| Compound | Space group | System | Method | Remark | Result |
|---|---|---|---|---|---|
| P at the Σ5 (310)[001] symmetric tilt grain boundary in fcc Ir | - | 1.07 solute atoms per nm² | RPBE | the same calculation in r2SCAN missed its lab check | segregation energy from its most stable site in bulk Ir (negative if bound) (most stable site) -2.15 eV |
| a-Ga2O3:F_i | - | mean over sites, Fermi level at the conduction band minimum, against ½F2 | DD-PBE0 | a learned potential made the glass; not checked against measurements | formation energy (charge -1) -4.27 eV |
| gaseous PtBr2 | - | - | ωB97M-V//PBE0-D3(BJ) | spin-orbit coupling is treated only roughly | energy of the broken-symmetry singlet relative to the triplet 25.1 kJ/mol |
| pseudomorphic Ni on Rh(110) | - | 1 monolayer | r²SCAN+rVV10 | the slab's magnetism may be an artefact | work function 4.50 eV; shortest distance from the first layer to substrate Rh 2.46 Å; Bader charge per atom of the first layer 0.19 e; magnitude of the top layer's Hirshfeld spin moment per atom 1.05 μB; top layer's d-band centre relative to the Fermi level -1.71 eV |
| cubic copper | Fm-3m, No. 225 | isolated 0.62 nm thick (111) slab, 3 atomic layers, with 9 N atoms/nm² adsorbed in an ordered layer on the top face, 300 K, current along [10-1] | RPBE on rescaled r²SCAN geometries | not checked against measurements | ballistic conductance per width (Fermi level shifted by -0.2 eV) 4.86 G₀/nm; ballistic conductance per width (Fermi level shifted by -0.1 eV) 5.28 G₀/nm; ballistic conductance per width (Fermi level shifted by +0.1 eV) 4.27 G₀/nm; ballistic conductance per width (Fermi level shifted by +0.2 eV) 3.83 G₀/nm |
| amorphous 5:1:3 indium-gallium-zinc oxide | - | O atom (bonded to 2 In and 2 Zn; 3.26 Å from the defect) at an O vacancy (charge +2; the missing O was bonded to 2 In and 2 Zn; nearest metals Zn at 2.3 Å, In at 2.6 Å, Zn at 2.8 Å, In at 2.8 Å and Ga at 3.1 Å) | HSE06 on r²SCAN geometries | such values missed their lab check; a learned potential made the glass; includes a lasting rearrangement of the glass | quadrupole coupling C_Q of ¹⁷O 3.34 MHz |
| L12 Mg3In | Pm-3m, No. 221 | - | r²SCAN with spin–orbit coupling + Boltzmann transport | the same calculation in r2SCAN missed its lab check | phonon-limited resistivity at 295 K 6.35 μΩ cm; phonon-limited resistivity at 373 K 8.13 μΩ cm; phonon-limited resistivity at 673 K 14.9 μΩ cm |
| Rb3Cu8Se6 | C2/m | r2SCAN structure, axes b < c < a | r²SCAN with spin–orbit coupling | - | mean Fermi velocity 2.38 ×10⁵ m/s |
| amorphous Al2O3 with 7.2 OH per nm² | - | WCl5 adsorbed, 1.11 nm² cell, gas at 10 Pa | transition-state theory on HSE06-D3(BJ)//r²SCAN+rVV10 | not checked against measurements; includes a surface proton's move; one patch of a glass that a learned potential made; the adsorbed molecule has a nearly broken bond; the slab has a lower form | log10 of the equilibrium fractional coverage by the intact molecule, ignoring reactions (250 °C) 0.0 |
| clean (100)-oriented TiN surface | - | reaction [C4H9S]* + W(CO)6 → [C4H9S]W(CO)5* + CO at a full inhibitor layer of butanethiol (bound by BuSH → C4H9S* + ½ H2; 5.6 per nm²), less one molecule per cell,, 1.78 nm² cell, gas at 10 Pa | transition-state theory on r²SCAN+rVV10 | not checked against measurements; a higher saddle may lie on the way; a structure isn't fully relaxed; an unconfirmed saddle; the reference layer relaxed to a lower form; with estimated vibrations | Arrhenius activation energy of the reaction from the adsorbed state (250 °C) 2.93 eV; log10 of the prefactor of the reaction from the adsorbed state in s⁻¹ (250 °C) 10.8; log10 of the rate constant of the reaction from the adsorbed state in s⁻¹ (250 °C) -17.4 |
| the gas-phase dissociation AlCl2(OEt) → AlCl(OEt) + Cl | - | - | CCSD(T)//ωB97X-D3(BJ) | not checked against measurements | bond dissociation energy at 0 K 5.04 eV |
| Os3Sn7 | Im-3m | r2SCAN structure | PBEsol + Boltzmann transport with a constant mean free path | the same calculation in r2SCAN missed its lab check | ordinary weak-field Hall coefficient at 295 K (negative if electron-like) 11.1 ×10⁻¹⁰ m³/C |